near-interfacial (V_O + H) defect in the a-Al2O3/bixbyite In2O3(001) heterostructure, 1.2 angstroms inside the Al2O3 (amorphous) from interface 1 / DFT-r2SCAN (remark: one site in one model; shallow levels aren't counted; the passivant doesn't stay bonded at the defect; includes a wider rearrangement of the stack; its depth differs with its charge) / charge state stable throughout the bixbyite In2O3 bandgap: 3 e